| Formula | Case | Method | Remark | Result |
|---|---|---|---|---|
| (0001)-oriented α-quartz (SiO$_{2}$) with surface fluorine at an areal density of 9.7 atoms/nm² | etch step (*O)2SiF2 + COF2(g) → (*O)SiF3 + *OCOF (COF2 breaking the Si-O back bond), 1.44 nm² slab model | r²SCAN+rVV10 | - | zero-point vibrational energy (ZPVE) correction to the barrier height from the adsorbed state 0.01 eV; transition-state ZPVE relative to that of the separated reactants 0.03 eV; ZPE correction to E$_{ads}$ (before reaction) 0.02 eV; ΔE$_{ZPE}$ for forming the product from the separated reactants 0.05 eV |
| clean Si(001)-(2×1) surface with rebonded SB step edges | reaction SiH3Cl(g) → SiH2Cl* + H* (dissociative adsorption) at the two atoms of the upper terrace's last dimer (bare Si and bare Si), lateral cell area of 4.73 nm² | r²SCAN+rVV10 | the steps were kept buckled, though a level form with spins is lower in some methods | ZPE(TS) − ZPE(adsorbed state) -0.01 eV; change in the transition-state energy on including ZPE, versus separated reactants 0.01 eV; ΔZPE_ads before reaction 0.02 eV; difference in zero-point energy between the product and the separated reactants (product minus reactants) 0.04 eV |
| Si0.5Ge0.5(100)-(2×1), with one H on each dimer atom | etch step (*Ge)2(*SiH)GeH + HF(g) → (*Ge)2(*SiH)GeF + H2(g) (HF replacing H), 1.22 nm² cell | r²SCAN+rVV10 | one random arrangement of the alloy | ΔE$_{ZPE}$ for the barrier measured from the adsorbed state -0.10 eV; difference in zero-point vibrational energy between the transition state and the separated reactants -0.05 eV; zero-point energy correction to the pre-reaction adsorption energy 0.04 eV; ΔZPE of reaction (separated reactants → separated products) -0.12 eV |
| pristine β-Ga$_{2}$O$_{3}$(010) | ligand transfer O* + NbF5 → O-NbF4* + F*, which hands F to a top Ga atom (originally bonded to 3 O), A = 1.37 nm² per surface cell | r²SCAN+rVV10 | a ligand has nearly transferred in the adsorbed state; the saddle may be that of another motion; the surface is metastable, as it has a lower form | ΔE$_{ZPE}$ for the barrier measured from the adsorbed state 0.00 eV |